Computed values

HSE run on Cs₂AgAu (Fm3̄m) finished: computed VBM–CBM gap = 0.14 eV
r²SCAN run on KNaTa₂O₆ (I4/mmm) finished: magnetic moment per atom = 0.00 μB per atom